{"formula": "NiHg2S", "sg": "R3m", "xc": "DFT (r2SCAN)", "calculated electronic band gap [eV]": 0.00}
{"formula": "PdTi7Si16O48", "sg": "P2", "xc": "r2SCANh", "calculated electronic band gap [eV]": 3.20}
{"formula": "dicalcium diarsenate (Ca2As2O7)", "sg": "P-1", "xc": "an optimally tuned hybrid with spin-orbit coupling", "calculated electronic band gap [eV]": 6.94}
{"formula": "anorpiment (arsenious sulfide)", "xc": "hybrid DFT (HSE06)", "calculated electronic band gap [eV]": 2.63, "experimental value": "As2S3 (amorphous): optical gap 2.4 eV (298 K, Tauc gap, approximate, optical absorption)"}
{"formula": "Li2HfVO4", "sg": "I-4m2", "xc": "r2SCAN+U", "calculated electronic band gap [eV]": 1.27}
{"formula": "Y5W4Mo2O26", "sg": "P-1", "xc": "r2SCAN+U", "calculated electronic band gap [eV]": 1.90}
{"formula": "Be24Hf23Zr2Te24", "sg": "Pmm2", "xc": "hybrid DFT (HSE06)", "calculated electronic band gap [eV]": 0.00}
{"formula": "Mg9Zn2GaSe12", "sg": "Cm", "xc": "HSEsol", "calculated electronic band gap [eV]": 1.25}
{"formula": "PbLa3Mo6O24", "sg": "P1", "xc": "r2SCANh", "calculated electronic band gap [eV]": 2.33}
{"formula": "H-type lanthanum pyrosilicate", "xc": "hybrid DFT (HSE06)", "calculated electronic band gap [eV]": 6.58}
{"formula": "AuPO3", "sg": "P21/c", "xc": "DFT (r2SCAN)", "calculated electronic band gap [eV]": 2.99}
{"formula": "LaBiIn2S6", "sg": "Pmn21", "xc": "hybrid DFT (HSE06)", "calculated electronic band gap [eV]": 2.35}
{"formula": "MgCdNiO4", "sg": "Imma", "xc": "hybrid DFT (HSE06)", "calculated electronic band gap [eV]": 1.60}
{"formula": "LiMgCdGaO4", "sg": "P2/m", "xc": "hybrid DFT (HSE06)", "calculated electronic band gap [eV]": 3.82}
{"formula": "Al3Ge2", "sg": "P4132", "xc": "DFT (r2SCAN)", "calculated electronic band gap [eV]": 0.00}
{"formula": "K4Pd2GeSi9S24", "sg": "P4/n", "xc": "hybrid DFT (HSE06)", "calculated electronic band gap [eV]": 2.72}
{"formula": "Te2SO7", "sg": "Pmn21", "xc": "hybrid DFT (HSE06)", "calculated electronic band gap [eV]": 4.96}
{"formula": "Sm4Be2Al2O11", "sg": "C2", "xc": "DFT (r2SCAN)", "remark": "4f levels left out", "calculated electronic band gap [eV]": 4.22}
{"formula": "PrIr3B", "sg": "Cm", "xc": "DFT-PBEsol", "remark": "4f levels left out", "calculated electronic band gap [eV]": 0.00}
{"formula": "tritin tetraoxide (Sn3O4)", "sg": "Pca21", "xc": "r2SCAN+rVV10", "calculated electronic band gap [eV]": 1.24, "experimental value": "Sn3O4 (phase not stated): band gap 2.9 eV (approximate value)"}
{"formula": "Ba3NdInO6", "sg": "R-3c", "xc": "hybrid DFT (HSE06)", "remark": "4f levels left out", "calculated electronic band gap [eV]": 3.90}
{"formula": "SrPr2Sc2O7", "sg": "Cmc21", "xc": "hybrid DFT (HSE06)", "remark": "4f levels left out", "calculated electronic band gap [eV]": 5.56}
{"formula": "low-temperature lawsonite CaAl2Si2O7(OH)2·H2O", "sg": "Pna21", "xc": "hybrid DFT (HSE06)", "calculated electronic band gap [eV]": 7.13}
{"formula": "strontium indium oxide (SrIn2O4)", "sg": "Pnma", "xc": "hybrid DFT (HSE06)", "calculated electronic band gap [eV]": 3.51, "experimental value": "band gap 3.6 eV (tunnel structure)"}